Crystal	Space group	Case	Method	Theoretical widest gap near the Fermi level [eV]	Theoretical gap between filled and empty levels [eV]	measured
Mg5ZnO6	P31m	neutral O vacancy (site 2 of 3), 36-atom cell	PBE0@PBE	3.380	3.380	-
GeSi5	P-3m1, trigonal	-	HSE06	1.185	1.185	-
zinc-blende SiGe	-	-	revPBE	0.706	0.706	Si0.5Ge0.5 (alloy, amorphous): optical gap 1.43 eV (film, hydrogenated a-Si,Ge:H, about 50 at.% Ge, magnetron sputtered, Tauc plot)
Cs2AgYCl6	Fm-3m, cubic	Ba_{Y}, 1 out of 4	r²SCAN	3.965	0.000	-